DFT results

compound; symmetry; case; theory; result
ZrVN2; P-3m1; -; r2SCAN; "N(E) within ~0.2 eV of EF 0.329 states/eV per atom; average electron speed at the Fermi level 3.982 10⁵ m/s; spin polarization near the Fermi level 43.71 %; maximum site-projected spin moment 1.229 Bohr magnetons"
AgCu2Au; P3m1; +1.2% biaxial strain in the (10-10) plane; PBEsol; "N(E) within ~0.2 eV of EF 0.297 states/eV per atom; average electron speed at the Fermi level 11.06 10⁵ m/s"
IrPt; P-3m1; -; PBEsol; N(E) within ~0.2 eV of EF 1.481 states/eV per atom
RhPt; P4/mmm; +1.6% biaxial strain in the (110) plane, other dimensions held; PBEsol+SOC; N(E) within ~0.2 eV of EF 1.654 states/eV per atom
CoNiO2; R-3m; +2.4% biaxial strain in the (11-20) plane, other dimensions held; PBE; "N(E) within ~0.2 eV of EF 0.693 states/eV per atom; average electron speed at the Fermi level 1.191 10⁵ m/s; spin polarization near the Fermi level -99.85 %; maximum site-projected spin moment 2.403 Bohr magnetons; ⟨σ∥⟩ (tension positive) 9.500 GPa"
TiTaSi2; Immm; -; PBEsol; "N(E) within ~0.2 eV of EF 0.479 states/eV per atom; average electron speed at the Fermi level 5.528 10⁵ m/s"
Co2AgAl3; Cm; at 4.5 GPa; WC; N(E) within ~0.2 eV of EF 0.536 states/eV per atom
Hg2PBr; R3m; +3% biaxial strain in the (0001) plane, other dimensions held; PBE+D3(BJ); "N(E) within ~0.2 eV of EF 0.114 states/eV per atom; ΔE vs. the undeformed cell 14.86 meV/atom; ⟨σ∥⟩ (tension positive) 2.483 GPa"